At the r²SCAN level, TiIrSi2 (010) [Pmc21, No. 26] (slab thickness = 9.3 Å) (remark: doubtful: it includes the strain energy of another functional's geometry) shows a specific surface energy of 1.65 J m-2.
According to LDA, ordered Zr0.5Ti0.5O2 (010) [Pc, No. 7] (slab thickness = 4.9 Å) has a specific surface energy of 1.05 J m-2.